Calculated properties

[r2SCAN+rVV10] a 2-atom Zn cluster on monolayer 1T-SnS2, unreacted with the surface (remark: this method missed its lab check; the flat form isn't level): energy of the heaped or upright form relative to the flat-lying form = -0.38 eV
[PBEsol] 2-atom rhodium cluster supported on β-Si₃N₄(10-10) bearing 4.5 NH₂ and 4.5 NH per square nanometre, without surface reaction (remark: the same calculation in r2SCAN+rVV10 missed its lab check; may include a change of the surface itself; an atom lies within the surface): energy of the heaped or upright form relative to the flat-lying form = -0.12 eV
[r2SCAN+rVV10] a 6-atom Nb cluster on bare TiC(100), unreacted with the surface (remark: this method missed its lab check): energy of the heaped or upright form relative to the flat-lying form = 1.15 eV
[RPBE] Sb_5 on TiN(111):F, with F in all sites of the next N layer, without surface reaction (remark: the same calculation in r2SCAN+rVV10 missed its lab check; an idealized termination): energy of the heaped or upright form relative to the flat-lying form = -0.94 eV
[PBEsol] Ta_6 on single-layer MoTe₂, without surface reaction (remark: the same calculation in r2SCAN+rVV10 missed its lab check; the program warned about an electronic state; the flat form isn't level): energy of the heaped or upright form relative to the flat-lying form = -3.22 eV
[rev-vdW-DF2] Re_5 on single-layer MoSe₂, without surface reaction (remark: the same calculation in r2SCAN+rVV10 missed its lab check): energy of the heaped or upright form relative to the flat-lying form = -1.81 eV
[RPBE] Pt6 cluster adsorbed on clean RuAl(110), without surface reaction (remark: the same calculation in r2SCAN+rVV10 missed its lab check; a larger cell may hold a lower, longer shape): energy of the heaped or upright form relative to the flat-lying form = 0.92 eV
[rev-vdW-DF2] a 2-atom Nb cluster on hydroxylated α-Al2O3(0001), with 15.3 bridging OH per nm², unreacted with the surface (remark: the same calculation in r2SCAN+rVV10 missed its lab check; may include a change of the surface itself; rests on an intact structure that is metastable against reacting with the surface): energy of the heaped or upright form relative to the flat-lying form = 0.54 eV
[r2SCAN+rVV10] Co_4 on bare wz-ZnO(10-10), without surface reaction (remark: this method missed its lab check; rests on an intact structure that is metastable against reacting with the surface; the flat form isn't level): energy of the heaped or upright form relative to the flat-lying form = 0.22 eV
[r2SCAN+rVV10] m-ZrO₂(-111)-supported Rh_3 cluster (bare support), without surface reaction (remark: this method missed its lab check): energy of the heaped or upright form relative to the flat-lying form = 0.29 eV
[r2SCAN+rVV10] Nb4 cluster adsorbed on clean ZrN(100), without surface reaction (remark: this method missed its lab check; the program warned about an electronic state): energy of the heaped or upright form relative to the flat-lying form = 3.12 eV
[rev-vdW-DF2] 2-atom Mg nanocluster on the CH₃-capped Si(111) surface, one CH₃ per top Si atom, without surface reaction (remark: the same calculation in r2SCAN+rVV10 missed its lab check): energy of the heaped or upright form relative to the flat-lying form = 0.12 eV